Crystal & Functional & Result \\
\hline
BaAu2O4 (112) covered by Ir (110) & r2SCAN+rVV10 & shortest distance across 1.82 Å \\
Fm-3m Pt(111) on 4H SiC(11-20) & r2SCAN+rVV10 & shortest distance across 2.11 Å; interface dipole 0.338 eV \\
CaO (100) covered by IrO2 (100) & r2SCAN+rVV10 & shortest distance across 2.39 Å; interface dipole 1.73 eV \\
Fm-3m Ag(111) on F-43m GaP(110), fit 3 & r2SCAN+rVV10 & shortest distance across 2.44 Å; interface dipole -0.380 eV \\
Sc2Te3 (001) covered by TiRu (110) & r2SCAN+rVV10 & shortest distance across 2.68 Å; interface dipole 0.298 eV \\
AlAs (110) covered by CoAl (110) & r2SCAN+rVV10 & shortest distance across 2.41 Å; interface dipole 0.834 eV \\
AlGaAs2 (100) [zincblende (110)] covered by MoB2 (10-14) & r2SCAN+rVV10 & shortest distance across 2.11 Å; interface dipole 0.330 eV \\
CdTe (100) covered by NbAs2 (20-1), coincidence cell 2 & r2SCAN+rVV10 & shortest distance across 2.77 Å; interface dipole 0.349 eV \\
BaB2O4 (11-20) covered by Ag (110) & r2SCAN+rVV10 & shortest distance across 2.14 Å; interface dipole 1.62 eV \\
Pnma TiSi(001) on F-43m CdTe(110) & r2SCAN+rVV10 & shortest distance across 2.70 Å; interface dipole -0.646 eV \\
tetragonal HfO2 (001) covered by Ti3AlN (100) & r2SCAN+rVV10 & shortest distance across 1.99 Å; interface dipole -0.303 eV \\
WS2 (0001) covered by PtTe2 (0001) & r2SCAN+rVV10 & shortest distance across 3.49 Å; interface dipole -0.0366 eV \\
InSb (110) covered by NbB2 (10-11) & r2SCAN+rVV10 & shortest distance across 2.33 Å; interface dipole 0.212 eV \\
LiO (0001) covered by PdCoO2 (01-12) & r2SCAN+rVV10 & shortest distance across 1.87 Å; interface dipole 2.06 eV \\
Si (111) covered by MgGeAs2 (110) & r2SCAN+rVV10 & shortest distance across 2.33 Å \\
Pm-3m Ni3Si(110) on Fd-3m Mg2GeO4(110) & r2SCAN+rVV10 & shortest distance across 1.90 Å; interface dipole -0.642 eV \\
Ag2SeO4 (011) covered by Ag (110), coincidence cell 2 & r2SCAN+rVV10 & shortest distance across 2.37 Å; interface dipole -1.29 eV \\
NaAlF4 (010) covered by Ti (10-11) & r2SCAN+rVV10 & shortest distance across 2.30 Å; interface dipole 2.11 eV \\
Sb2AsS2 (20-1) covered by NdZn (100) & r2SCAN+rVV10 & shortest distance across 2.41 Å; interface dipole -0.872 eV \\
Gd2O3 (110) covered by Ni3Se2 (10-11) & r2SCAN+rVV10 & shortest distance across 1.86 Å; interface dipole 1.42 eV \\
PbSe (100) covered by YB2 (10-11) & r2SCAN+rVV10 & shortest distance across 2.08 Å; interface dipole -0.620 eV \\
I4/mmm TiAl3(101) on C2/c Y2SiO5(11-1) & r2SCAN+rVV10 & shortest distance across 1.77 Å; interface dipole 1.91 eV \\
SrTe (100) covered by Nb2AlC (10-10) & r2SCAN+rVV10 & shortest distance across 2.82 Å; interface dipole 0.953 eV \\
Pnnm PtGe2(101) on I41/amd HfSiO4(100) & r2SCAN+rVV10 & shortest distance across 1.96 Å; interface dipole -0.0107 eV \\
P63/mmc Hf2S(0001) on P63/mmc CuAlO2(10-10) & r2SCAN+rVV10 & shortest distance across 2.10 Å; interface dipole 0.741 eV \\
Sr4As2O (001) covered by W2B (001) & r2SCAN+rVV10 & shortest distance across 2.75 Å; interface dipole 3.23 eV \\
P63/mmc Ti3SiC2(0001) on F-43m InP(110), fit 3 & r2SCAN+rVV10 & shortest distance across 2.40 Å; interface dipole 0.430 eV \\
monoclinic Ga2O3 (100) covered by TbHg (100) & r2SCAN+rVV10 & shortest distance across 2.11 Å; interface dipole -0.631 eV \\
AlPO4 (10-10) covered by Nb5Si3 (101) & r2SCAN+rVV10 & shortest distance across 2.06 Å \\
Pm-3m RbGeI3(110) on Fd-3m Si(100), fit 2 & r2SCAN+rVV10 & shortest distance across 2.49 Å; interface dipole 0.610 eV \\
RuGe (100) covered by Nb5Si3 (100) & r2SCAN+rVV10 & shortest distance across 2.38 Å; interface dipole -0.848 eV \\
Si (100) covered by Ba2ZrS4 (001), coincidence cell 3 & r2SCAN+rVV10 & shortest distance across 2.15 Å; interface dipole -1.78 eV \\